compound & space group & case & functional & electron work function [eV] \\
\hline
(101̄) Ba₂Pd₉Sb₃ surface & #15 & - & PBEsol & 3.24 \\
Ho2Co2Ga & Immm & (001) surface & r²SCAN & 2.25 \\
(131) TiCo₅ surface & #65 & - & r²SCAN & 4.82 \\
C15 LaMg2 & Fd-3m & (211) surface & r²SCAN & 3.30 \\
(211) HfNb₂Mo surface & #225 & - & r²SCAN & 3.77 \\
Ti2CoRh & P4/mmm & (102) surface & r²SCAN & 4.20 \\
(110) W₅Mo₃ surface & #123 & - & r²SCAN & 4.71 \\
(101) HfZr₅N₅ surface & #12 & - & r²SCAN & 2.53 \\
(116) Nb₂W₃ surface & #139 & - & r²SCAN & 3.95 \\
Pd5AuTe & P4/mmm & (113) surface & r²SCAN & 4.93 \\
(001) ThOs₂Ge₂ surface & #139 & - & r²SCAN & 2.80 \\
(100) Pd₅Al₂Si surface & #55 & - & r²SCAN & 4.50 \\
(130) Sr₃CuGa₂ surface & #15 & - & r²SCAN & 2.40 \\
(110) Ti₈O₉ surface & #12 & - & r²SCAN & 1.78 \\
(001) Y₃Au₄Al₇ surface & #12 & - & r²SCAN & 4.13 \\
Nb5Ge3 & I4/mcm & (102) surface & r²SCAN & 4.14 \\
(101̄3) EuYIn surface & #194 & - & r²SCAN & 2.97 \\
(211) Pr₃Si₂ surface & #127 & - & r²SCAN & 3.07 \\
PdAu & R-3m & (02-21) surface & RPBE & 5.02 \\
(0001) Sc₈CN₃ surface & #166 & - & r2SCAN+rVV10 & 4.48 \\
(112) BaMg₉Ag₂ surface & #141 & - & r²SCAN & 3.35 \\
PbSi3 & P-4m2 & (110) surface & r2SCAN+rVV10 & 4.47 \\
(101̄) Hf₅TiN₆ surface & #12 & - & r²SCAN & 2.18 \\
(310) Co₃AlSi₅ surface & #15 & non-spin-polarized & r²SCAN & 4.97 \\